CrP, (100) thin film, about 9 Å thick, with Mn for the outermost Cr
functional: PBEsol
mean density of states in a window of roughly ±0.2 eV centred on E$_F$: 0.582 states/eV per atom
spin polarisation of the electronic states near the Fermi level: -7.03 %
largest single-site spin moment (m$_{max}$): 2.933 μB

ilmenite NiTiO$_3$, point defect Se$_{Ti}$, 1 in 8
functional: PBEsol+DMFT
remark: not the ground state
maximum long-time d-shell magnetic moment in the paramagnetic phase: 1.855 μB
largest instantaneous d-shell moment m$_{inst}$: 1.898 μB

fluorite-type PtSn$_2$, vanadium substituting for Pt, 1 in 8
functional: PBEsol+DMFT
maximum long-time d-shell magnetic moment in the paramagnetic phase: 2.340 μB
largest instantaneous d-shell moment m$_{inst}$: 2.809 μB

monoclinic Bi$_2$Sb$_3$GaTe$_9$ [Cm]
functional: PBEsol+D3
mean density of states in a window of roughly ±0.4 eV centred on E$_F$: 0.181 states/eV per atom

Ge2STe [P21/m], (100) surface, 11.5 Å film
functional: r²SCAN
remark: doubtful: the cells may differ in a second way, such as a distortion that only some of them made, so their differences needn't come from the stated change
surface formation energy: 0.01 J/m2

TaIrSi [Pnma], (001) surface, 14.5 Å film
functional: r²SCAN
surface formation energy: 3.10 J/m2

monoclinic GeSSe [P2$_1$/c]
functional: PET-OMat-S+D3(BJ) (machine-learned potential)
G$_H$: 9.88 GPa
E$_{VRH}$: 25.03 GPa
VRH Poisson's ratio: 0.267

CaLaS$_2$, (110) thin film, about 12 Å thick ({100} on the underlying cubic axes)
functional: MS0
workfunction: 1.68 eV